Simulation summary

[DD-PBE0] hydrogen–vacancy complex (one H in V_O) in low-density amorphous InGaZnO4 with ρ = 5.53 g/cm³, averaged over sites (remark: a learned potential made the glass; not checked against measurements): reaction energy of H2 gas with the vacancy to fill it, per H atom, charge 0 empty and +1 filled, Fermi level at the conduction band edge (CBM), negative if favorable = 0.21 eV, reaction energy of H2 gas with the vacancy to fill it, per H atom, charge +2 empty and +1 filled, Fermi level at the conduction band edge (CBM), negative if favorable = -1.11 eV
[HISS] two H trapped at one O vacancy in amorphous In–Ga–O with an In:Ga cation ratio of 3:1, averaged over sites (remark: a learned potential made the glass; not checked against measurements): reaction energy of H2 gas with the vacancy to fill it, per H atom, charge 0 empty and 0 filled, Fermi level at the conduction band edge (CBM), negative if favorable = 0.01 eV, reaction energy of H2 gas with the vacancy to fill it, per H atom, charge +2 empty and 0 filled, Fermi level at the conduction band edge (CBM), negative if favorable = 0.12 eV
[r²SCAN] O vacancy that has trapped two H in amorphous In–Ga–Zn oxide of composition In:Ga:Zn = 4:2:3, averaged over sites (remark: a learned potential made the glass; not checked against measurements): reaction energy of H2 gas with the vacancy to fill it, per H atom, charge 0 empty and 0 filled, Fermi level at the conduction band edge (CBM), negative if favorable = 0.23 eV, reaction energy of H2 gas with the vacancy to fill it, per H atom, charge +2 empty and 0 filled, Fermi level at the conduction band edge (CBM), negative if favorable = 0.56 eV
[HSE06 (relaxed in HSE06)] an O vacancy holding one H in amorphous In-Ga-Zn oxide (In:Ga:Zn = 4:1:1), mean over sites (remark: a learned potential made the glass; not checked against measurements): reaction energy of H2 gas with the vacancy to fill it, per H atom, charge 0 empty and +1 filled, Fermi level at the conduction band edge (CBM), negative if favorable = -0.54 eV, reaction energy of H2 gas with the vacancy to fill it, per H atom, charge +2 empty and +1 filled, Fermi level at the conduction band edge (CBM), negative if favorable = 0.07 eV
[DD-PBE0] two H trapped at one O vacancy in amorphous In–Ga–O with an In:Ga cation ratio of 1:2, averaged over sites (remark: a learned potential made the glass; not checked against measurements): reaction energy of H2 gas with the vacancy to fill it, per H atom, charge 0 empty and 0 filled, Fermi level at the conduction band edge (CBM), negative if favorable = 0.10 eV, reaction energy of H2 gas with the vacancy to fill it, per H atom, charge +2 empty and 0 filled, Fermi level at the conduction band edge (CBM), negative if favorable = -0.39 eV
[HSE] O vacancy that has trapped two H in amorphous In–Ga–Zn oxide of composition In:Ga:Zn = 3:1:1, averaged over sites (remark: a learned potential made the glass; not checked against measurements): reaction energy of H2 gas with the vacancy to fill it, per H atom, charge 0 empty and 0 filled, Fermi level at the conduction band edge (CBM), negative if favorable = 0.23 eV, reaction energy of H2 gas with the vacancy to fill it, per H atom, charge +2 empty and 0 filled, Fermi level at the conduction band edge (CBM), negative if favorable = 0.39 eV
[HSE] one H sitting in an O vacancy of amorphous Ga-Zn oxide having Ga:Zn = 1:1, N = 8 sites, environment 2 Ga + 1 Zn, mean (remark: a learned potential made the glass; not checked against measurements): reaction energy of H2 gas with the vacancy to fill it, per H atom, charge 0 empty and +1 filled, Fermi level at the conduction band edge (CBM), negative if favorable = 0.29 eV, reaction energy of H2 gas with the vacancy to fill it, per H atom, charge +2 empty and +1 filled, Fermi level at the conduction band edge (CBM), negative if favorable = -1.09 eV
[HISS] two H trapped at one O vacancy in amorphous In–Zn–O with an In:Zn cation ratio of 1:5, averaged over sites (remark: a learned potential made the glass; not checked against measurements): reaction energy of H2 gas with the vacancy to fill it, per H atom, charge 0 empty and 0 filled, Fermi level at the conduction band edge (CBM), negative if favorable = -0.20 eV, reaction energy of H2 gas with the vacancy to fill it, per H atom, charge +2 empty and 0 filled, Fermi level at the conduction band edge (CBM), negative if favorable = -0.33 eV